{"compound": "Al3 Nb1", "space_group": "No. 139", "system": "D0₂₂ structure, equibiaxial tension in (110), normal direction relaxed", "method": "r2SCAN meta-GGA", "remark": "past the first instability in r2SCAN", "in-plane normal stress (along [001], at the highest stress, positive in tension) [GPa]": 25.4, "in-plane normal stress (perpendicular to [001] in the plane, at the highest stress, positive in tension) [GPa]": 24.7, "shortest Nb-Al distance (among the unstrained crystal's neighbours, at the highest stress) [Å]": 2.63, "longest Nb-Al distance (among the unstrained crystal's neighbours, at the highest stress) [Å]": 3.27, "shortest Al-Al distance (among the unstrained crystal's neighbours, at the highest stress) [Å]": 2.63, "longest Al-Al distance (among the unstrained crystal's neighbours, at the highest stress) [Å]": 3.27}
{"compound": "TaAl3", "space_group": "I4/mmm", "system": "D022 structure, in uniaxial strain normal to (100), lateral lattice held", "method": "r2SCAN meta-GGA", "remark": "past the first instability in r2SCAN", "in-plane normal stress (along [010], at the highest stress, positive in tension) [GPa]": 13.0, "in-plane normal stress (perpendicular to [010] in the plane, at the highest stress, positive in tension) [GPa]": 5.55, "shortest Ta-Al distance (among the unstrained crystal's neighbours, at the highest stress) [Å]": 2.84, "longest Ta-Al distance (among the unstrained crystal's neighbours, at the highest stress) [Å]": 3.21, "shortest Al-Al distance (among the unstrained crystal's neighbours, at the highest stress) [Å]": 2.89, "longest Al-Al distance (among the unstrained crystal's neighbours, at the highest stress) [Å]": 3.16}